Computed values

## ZrMnSrN₃, film, in (110) orientation,, about 9 Å thick (on the ordered crystal's own axes)
DFT-PBEsol results
ionization energy: 3.0 eV

## ordered Hf₀.₅Ti₀.₅SSe (C2/m), atomically thin sheet, 2 layers
SCAN+rVV10 results
ionization energy: 5.8 eV

## (110) CdO surface (I4/mcm), 10.8 Å film
hybrid DFT (HSE06) results
ionization energy: 5.5 eV

## ScRbO₂, film, in (110) orientation,, about 10 Å thick (on the ordered crystal's own axes), with Na for the outermost Rb
DFT (r2SCAN) results
ionization energy: 5.0 eV

## (001) CoAsTe surface (P2₁3), 14.8 Å film
SCAN+rVV10 results
ionization energy: 5.1 eV

## (110) MgBa₂SeO₆ surface (Fm3̄m), 8.4 Å film
DFT-PBEsol results
ionization energy: 5.5 eV

## LaHCl₂ (R3m), atomically thin sheet, 2 layers
r2SCAN+D3(BJ)-ATM+SOC results
ionization energy: 7.9 eV

## (010) ordered Cd₀.₂Hg₀.₈Se₀.₂Te₀.₈ surface (Imm2), 6.8 Å film
HISS results
ionization energy: 5.6 eV